Simulation summary

Calculations on the V_{O}-F_{O} complex in monoclinic hafnium oxide (space group P2₁/c) (charge -2, spin 1/2, on the O site with 4 Hf at a mean 2.20 Å and the O site with 3 Hf at a mean 2.08 Å, about C1 symmetry, nucleus: Hf with 6 O at 2.06 to 2.32 Å, with the most spin) with DFT-HSE06 (remark: hardly checked against measurements for such a metal; the orbital term is left out, and may be large; the isotropic part lacks core polarization) yield a principal ¹⁷⁷Hf hyperfine value (smallest in size) of -1.05 MHz, a principal ¹⁷⁷Hf hyperfine value (middle in size) of -9.62 MHz and a principal ¹⁷⁷Hf hyperfine value (largest in size) of 14.6 MHz.